First-principles data

BaAgZn [P63/mmc] by r2SCAN meta-GGA → D(E_F) 0.70 per eV per atom
triclinic Br6K2RbTi [#1] by r2SCAN+U+rVV10 → energy separation between the spin-up and spin-down valence band maxima 1.11 eV, width of the fully spin-polarized energy window above the CBM 0.67 eV
K4P2O6·4H2O [Cc] by r2SCAN + spin-orbit coupling → spin splitting ΔE_VB 0.00 meV, conduction-band spin splitting 0.00 meV
orthorhombic Ge2Hf3Rh4Si2 [#71] by r2SCAN meta-GGA → Drude plasma frequency 3.22 eV, v_F,rms 3.71 ×10⁵ m/s, λ × ρ_0 20.5 ×10⁻¹⁶ Ω m², minimum unscreened plasma frequency 2.38 eV, maximum plasma frequency 4.24 eV, ρ_0λ along the best axis 13.2 ×10⁻¹⁶ Ω m²
cubic CdYb [#221] by r2SCAN meta-GGA → unscreened Drude plasma energy 4.60 eV, first (lowest) plasmon energy 6.75 eV, −ε′/ε″ (633 nm) 0.45, absorptance averaged over the solar spectrum in the opaque limit 34 %, fraction of daylight transmitted by a 10-nm-thick film 40 %, interband ε_2 averaged over 800–2500 nm 40
rhombohedral LaSSeSr [#160] by r2SCAN+rVV10 → width of the energy range where the principal components of Re ε differ in sign 0.00 eV, interband ε_2 averaged over 800–2500 nm 3.8
tetragonal Ge2MnO7Sr2 [#113] by r2SCAN+U → electron density-of-states effective mass 0.43 mₑ, N_c at 300 K 7e+18 per cm³, energy separation to the next conduction band of the same spin 1.94 eV, DOS effective mass m*_DOS (holes) 19 mₑ, valence band effective density of states N_v at 300 K 2e+21 per cm³, splitting between the top valence band and the next same-spin band 0.13 eV
trigonal MnO6RhV [#163] by r2SCAN+U → EFG tensor eigenvalue V_zz for Mn -0.84 ×10²¹ V/m², η_Q(Mn) 0.21, absolute value of eQV_zz/h at the manganese nucleus 6.69 MHz, highest pure quadrupole resonance frequency of manganese 1.99 MHz, EFG tensor eigenvalue V_zz for Rh -4.16 ×10²¹ V/m², η_Q(Rh) 0.02